Computed values

Formula; Symmetry; Case; Theory; Calculated lowest direct bandgap [eV]
Rb2InLaI6; R3; at 1 GPa; HSE; 3.219